First-principles data

Q: What does r2SCAN+rVV10 give for monoclinic iron niobium vanadium selenide FeNb2VSe10 (space group Pm)?
A: The Fe 3d PDOS at EF (states/eV/Fe atom) is 0.57, the Nb 4d PDOS at EF (states/eV/Nb atom) is 0.52, the V 3d PDOS at EF (states/eV/V atom) is 0.50 and the Se 4p PDOS at EF (states/eV/Se atom) is 0.23.